Calculated properties

We ran r2SCAN+rVV10 on one Mn atom on freestanding single-layer graphene hosting a DV(555-777) defect (where it lands) (remark: this method missed its lab check) and found that its distance from the sheet's mid-plane is 2.09 Å.